{"compound": "ordered In0.5Ga0.5As0.5Sb0.5", "space_group": "Pmm2, #25", "method": "PBE", "unit cell dimension a [Å]": 4.377, "lattice constant b [Å]": 4.403, "lattice constant c [Å]": 12.39, "volumetric mass density [g/cm3]": 5.302, "average distance from each atom to its closest neighbor [Å]": 2.657, "shortest interatomic distance [Å]": 2.562}
{"compound": "Ta2Si", "space_group": "Fm-3m", "system": "B substituting for Si, 1 in 8", "method": "PBE", "unit cell dimension a [Å]": 6.000, "mean dopant–neighbour distance over the 8 closest atoms [Å]": 2.480, "volumetric strain based on volume per atom [%]": -2.310}
{"compound": "silicon phosphide (SiP)", "system": "2D sheet", "method": "r²SCAN", "unit cell dimension a [Å]": 3.520, "lattice constant b [Å]": 20.47, "vertical distance between the top and bottom atoms [Å]": 4.665}
{"compound": "HgCu2SiSe4", "space_group": "I-4, #82", "system": "Ga dopant on a Si site (Ga_Si), 1 of 4 replaced", "method": "PBE", "unit cell dimension a [Å]": 5.723, "lattice constant c [Å]": 11.56, "mean dopant–neighbour distance over the 4 closest atoms [Å]": 2.467, "volumetric strain based on volume per atom [%]": 0.564}
{"compound": "M'-YTaO4", "space_group": "P2/c", "system": "Ti substituting for Ta, 1 in 4", "method": "PBE", "unit cell dimension a [Å]": 5.117, "lattice constant b [Å]": 5.485, "lattice constant c [Å]": 5.356, "mean dopant–neighbour distance over the 6 closest atoms [Å]": 2.052, "volumetric strain based on volume per atom [%]": -1.151}
{"compound": "Cr3VC4", "space_group": "Pmmm, #47", "method": "PBE", "unit cell dimension a [Å]": 2.906, "lattice constant b [Å]": 4.115, "lattice constant c [Å]": 5.794}
{"compound": "ordered GeS1.5Se0.5", "space_group": "P1, #1", "method": "r²SCAN", "unit cell dimension a [Å]": 5.705, "lattice constant b [Å]": 5.817, "lattice constant c [Å]": 6.067, "volumetric mass density [g/cm3]": 3.509, "average distance from each atom to its closest neighbor [Å]": 2.252, "average bond length from Ge to its 4 closest atoms [Å]": 2.264}
{"compound": "ordered Si0.5Sn0.25Ge0.25", "space_group": "Pmm2, #25", "method": "PBEsol", "unit cell dimension a [Å]": 4.082, "lattice constant b [Å]": 12.30, "lattice constant c [Å]": 5.746}
{"compound": "ordered W0.75Mo0.25Te2", "space_group": "Pm, #6", "system": "I dopant on a Te site (I_Te) (site 8 of 8), 1 of 16 replaced", "method": "PBE+D3(BJ)", "unit cell dimension a [Å]": 6.261, "lattice constant b [Å]": 3.494, "lattice constant c [Å]": 13.73, "mean dopant–neighbour distance over the 3 closest atoms [Å]": 2.848, "volumetric strain based on volume per atom [%]": 1.399}
{"compound": "CoZn3O4", "space_group": "Pm", "method": "PBEsol", "unit cell dimension a [Å]": 5.212, "lattice constant b [Å]": 3.206, "lattice constant c [Å]": 5.589}
{"compound": "Rh2ThSi2", "space_group": "I4/mmm, #139", "system": "Ga dopant on a Si site (Ga_Si), 1 of 10 replaced", "method": "r²SCAN", "unit cell dimension a [Å]": 4.119, "lattice constant c [Å]": 10.13, "mean dopant–neighbour distance over the 5 closest atoms [Å]": 2.504, "volumetric strain based on volume per atom [%]": 0.764}
{"compound": "Ge2SiC", "space_group": "P3m1", "system": "Al substituting for Si, 1 in 9", "method": "PBEsol", "unit cell dimension a [Å]": 3.525, "lattice constant c [Å]": 6.055, "average distance from the dopant site to its nearest neighbor [Å]": 1.956, "volumetric strain based on volume per atom [%]": -0.110}